DFT results

When zinc-blende SiGe (space group F-43m) (+1.5% uniaxial strain along [110]) is calculated with DD-r²SCANH, the calculated smallest direct gap is 2.282 eV.
We ran r²SCAN on MgIn2SnAs4 (space group I-42m) (+1.5% biaxial strain in the (001) plane) and found that its volume is 28.4 Å³/atom.
We ran r²SCAN+rVV10 on Sn₃PbS₈ (space group R3̄, No. 148) and found that its calculated band gap is 0.16 eV.
When Li2PbGeS3Se (space group Cm) is calculated with HSE06, the volume is 21.8 Å³/atom.
We ran PBEsol on ZnAlAsS (space group R3m, No. 160) and found that its bulk modulus is 72 GPa.
When MgCu2GeTe3Se (space group Cm) is calculated with r²SCAN, the lowest optical phonon at the zone centre (negative if imaginary) is 51.52 cm⁻¹.
We ran rSCAN on Zr₃SiSe (space group Cmcm, No. 63) (remark: doubtful: it includes the strain energy of another functional's geometry) and found that its formation energy is -0.97 eV/atom.
When Rb₄AuBr₂Cl (space group P2/m, No. 10) is calculated with optB88-vdW, the calculated band gap is 3.42 eV.
We ran OFR2 on ScGa₂AlN₄ (space group R3̄m, No. 166) and found that its volume is 9.6 Å³/atom.
We ran HSE06 on BeZnTe₂ (space group P4̄m2, No. 115) (+0.8% strain applied along the [110] axis) and found that its calculated band gap is 2.56 eV.
When Ga₅Al₂As₄Sb₃ (space group R3m, No. 160) (ε_biax = -1% in the (101̄0) plane) is calculated with PBEsol, the lowest optical phonon at the zone centre (negative if imaginary) is 29.20 cm⁻¹.
We ran MACE-MPA-0 (machine-learned potential) on Hg₄Se₃Te (space group Cm, No. 8) and found that its lowest optical phonon at the zone centre (negative if imaginary) is 16.44 cm⁻¹.
When Sn4PbTe5 (space group I4) is calculated with LDA (remark: doubtful: it includes the strain energy of another functional's geometry), the formation energy is -0.29 eV/atom.
When LiCdPTe₄ (space group I4̄, No. 82) (-0.8% strain applied along the [110] axis) is calculated with r²SCAN, the energy relative to the unstrained cell is 0.109 meV/atom and the uniaxial stress, positive in tension is -0.121 GPa.
When Co₃PtN (space group Pm3̄m, No. 221) (ε_biax = -2% in the (001) plane) is calculated with r²SCAN+rVV10, the calculated band gap is 0.00 eV.
We ran PBEsol on V₃Ta₂NbC₆ (space group P4mm, No. 99) (remark: without LO-TO splitting) and found that its highest zone-center phonon is 748 cm-1.
When In₃Ga₅N₈ (space group P3m1, No. 156) is calculated with N12-SX, the calculated band gap is 1.62 eV.
We ran r²SCAN+rVV10 on RbScZnBr₃Cl₃ (space group P1, No. 1) (remark: doubtful) and found that its electron effective mass is 1.73 m_e.
We ran HSE06 on Nb₇W (space group I4/mmm, No. 139) and found that its density of states within about 0.2 eV of the Fermi level is 1.005 states/eV per atom.
We ran PET-OMat-S (machine-learned potential) on Mg₄ZnTe₅ (space group I4̄m2, No. 119) and found that its bulk modulus is 36 GPa.
When CdGeN₂ (space group R3̄m, No. 166) is calculated with PBEsol, the elastic constant C44 is -13.95 GPa.
When Sn₂Se₃ (space group R3̄m, No. 166) is calculated with rVV10, the bulk modulus is 40 GPa.
We ran SevenNet-0 (machine-learned potential) on CaCu₂SiSe₄ (space group I4̄2m, No. 121) (remark: doubtful: it relaxed to a cell whose proportions differ from the given one's by over 8%; without LO-TO splitting) and found that its highest zone-center phonon is 384 cm-1.
We ran PBEsol on double antiperovskite Na₆OSI₂ and found that its elastic constant C44 is 12.67 GPa, its Poisson's ratio (Hill average) is 0.251, its longitudinal speed of sound in a polycrystal is 3.940 km/s, its transverse speed of sound in a polycrystal is 2.272 km/s and its elastic Debye temperature is 259.6 K.